Calculated properties

1. bare (110) face of RuAl, O atom (bonded to Al and 2 Ru of the surface) of reacted RuO4 (split into O2Ru (on Al and Ru) and 2 × O (on Al and Ru)), surface concentration Γ = 1.00 nm⁻²: r2SCAN+rVV10 (remark: other products may be lower) adsorbate–substrate bond distance d(O–Al) 1.78 Å, shortest O–Ru bond length to the surface 2.00 Å, maximum O–Ru bond distance to the substrate 2.02 Å, vertical distance above the highest heavy atom of the adsorbate-free surface 1.1 Å
2. second transition state in the aqueous cleavage of the Si-O bond of Si(C2H5)(OH)2-OSiH3 (a cluster model of a low-k film or a silane's monolayer) by HF, 3 further explicit waters, etchant at 1 mol/L, associative path; at this point: H transfer: ωB97M-V/SMD//B3LYP-D4 Wiberg bond index of the Si–O bond to the leaving group 0.41, IAO-derived charge of the silicon center 1.82 e, leaving-oxygen IAO charge -0.93 e
3. zinc-blende SiGe, Co_i center, atomically ordered alloy, net magnetization 2 μB/cell (q = +1), 3 μB/cell (q = 0): DD-r2SCAN (remark: such barriers missed their lab check, and real ones can be far lower) classical activation energy for electron capture at charge +1, from the CC diagram 1.00 eV, ΔEb for e⁻ capture (Marcus), initial charge state +1 0.48 eV
4. β-Si3N4(0001) covered with OH (6.0 nm⁻²) and NH (6.0 nm⁻²), recoil ejection of Si(OH) from the surface, COM kick to Si(OH) along the outward normal, E_recoil = 22.09 eV, 3 Si-N bonds to slab, group's Si at depth 1.31 Å from topmost atom, A_cell = 1.50 nm², T = 0 K, one run: r2SCAN molecular dynamics ΔE_pot(t = 59.42 fs) 14.97 eV, ΔE_pot(t = 72.65 fs) 15.28 eV, ΔE_pot(t = 87.98 fs) 15.19 eV
5. SiCl3N(CH3)2 adspecies on the Si-terminated (011) surface of PtSi (cell axes b < a < c): optB88-vdW//rev-vdW-DF2 (remark: the same calculation in rev-vdW-DF2 missed its lab check) adsorption energy (negative values indicate binding) -0.99 eV, formation energy relative to CH4(g), NH3(g), SiH4(g), HCl(g) and H2(g) -2.21 eV
6. aqueous [Ti(C5H8NO2)(OH)3(H2O)], distorted octahedral, singlet, ligand bound by 1 amine N and 1 carboxyl O; ligand, in any protonation state: L-prolinate: B3LYP-D4/C-PCM with no outer waters titanium–carboxyl oxygen bond length 2.018 Å, Ti–N(amine) bond length 2.252 Å, shortest Ti–OH bond length 1.835 Å, max. titanium–hydroxide bond length r(Ti–OH) 1.855 Å, titanium–water bond length 2.306 Å
7. Co(CH2CHCH2)(CO)2 adsorbed on Co/Si-terminated CoSi(100) precovered with 3.8 CO per nm², 1.56 nm² cell: optB88-vdW//rev-vdW-DF2 (remark: the same calculation in rev-vdW-DF2 missed its lab check on clean surfaces; an adsorbed state may be short-lived; the clean surface's cell may differ in width) weakening of adsorption relative to the clean surface (positive if weaker) -0.09 eV
8. ZnO(0001) (wurtzite, hydroxylated, 5.6 bridging OH/nm²), surface O atom (bonded to H and 3 Zn; level with the adsorbate-free surface's top heavy atom) beside the adsorbed product of the step OH* + aniline → NHPh* + H2O, surface concentration Γ = 0.92 nm⁻²: r2SCAN ΔSCF on r2SCAN+rVV10 geometries (remark: the slab has an unscreened polarization field; the slab's own field lowers the top's lines by roughly 0.2 eV against the substrate's; the product may have lower forms) O 1s XPS binding energy referred to the vacuum level of the surface before adsorption and calibrated to a single measured peak 534.27 eV, ΔBE(O 1s) vs. the substrate peak 1.00 eV, initial-state part of BE(O 1s) − BE(substrate O 1s) 0.04 eV
9. Hf0.5Zr0.5O2 (polar orthorhombic Pca2₁) doped with La on 12.5% of the cation sublattice and charge-balanced by vacancies on 3.12% of O sites, (111) thin film under +2% epitaxial strain, equal biaxial, one Hf14Zr14La4O62 SQS supercell, single-domain, Cartesian 1 along the longest lattice vector of the polar cell, 3 along +P with fluorite as the zero of polarization: PBEsol (remark: not checked against measurements; the polar phase is strongly distorted) elastic stiffness constant C11 237 GPa, elastic stiffness constant C22 312 GPa, elastic stiffness constant C33 327 GPa, elastic stiffness constant C23 106 GPa, elastic stiffness constant C13 84 GPa, elastic stiffness constant C12 81 GPa
10. RuH2(PF3)3 adsorbed on CO-precovered Ru(0001) with 5.7 CO per nm², surface cell area 1.59 nm²: r2SCAN+rVV10//rev-vdW-DF2 (remark: the same calculation in rev-vdW-DF2 missed its lab check on clean surfaces) ΔEf [Ru(s), HF(g), PH3(g), H2(g) reference] -9.45 eV
11. gas-phase dissociative ionization e⁻ + MoCl(PMe3)2 → MoCl(PMe3)⁺ + PMe3 + 2 e⁻: PBE0-D3(BJ)//ωB97X-D3(BJ) (remark: not checked against measurements) thermochemical threshold at 0 K 7.41 eV
12. reaction TiCpCl3(g) + 5/2 [AlI3]2(g) + 15/2 H2(g) → Al3Ti(s) + AlCp(g) + AlCl3(g) + 15 HI(g): ωB97M(2) with measured sublimation enthalpies and rev-vdW-DF2's formation energy of the solid (remark: the same calculation in ωB97M-V missed its lab check) ΔrH(298 K) 17.40 eV
13. aqueous cleavage of the Al-O bond of [Al(H2O)5-OH2]³⁺ by water, neat H₂O, water-exchange pathway, 3 added explicit H₂O: B3LYP-D4/C-PCM (remark: this method missed its lab check; continuum solvation is poor at so high a charge; ωB97M-V's barriers on metals are below measured ones) Gibbs free energy at 25 °C of the upper point relative to the lower point (points taken from the ωB97M-V barrier) 47.1 kJ mol⁻¹
14. Cl_i defect in amorphous In-Ga-Zn oxide, cation ratio In:Ga:Zn = 1:2:1, where at charge -1 it settles as chloride, Cl forming a 2.28 Å bond to Zn and a 2.94 Å bond to In, Fermi level at the bottom of the conduction band, ½Cl2 as the reference state: HSE06 (relaxed in HSE06) (remark: a learned potential made the glass; not checked against measurements; one site in one model; includes a lasting rearrangement of the glass) energy required to form the defect in charge state -1 -0.94 eV
15. splitting of adsorbed cyclo[CH(SiCl2)CHCHCHCH] into surface-bound cyclopentadienyl and SiCl2 on the silicon-terminated (210) face of TiSi (lattice constants b < c < a): r2SCAN+rVV10//rev-vdW-DF2 (remark: the same calculation in rev-vdW-DF2 missed its lab check; the saddle has no imaginary mode on a rigid slab; the saddle is mainly another motion than the bond's breaking) reaction barrier measured from the adsorbed reactant 0.40 eV
16. Ag_5 on unpassivated Ge(100) p(2×2) (buckled-dimer reconstruction), putative global minimum, unreacted with the surface: r2SCAN+rVV10 (remark: this method missed its lab check; may include a change of the surface itself; an atom lies within the surface) reaction energy for cluster(N) → cluster(N−1) + isolated adatom, all adsorbed 0.44 eV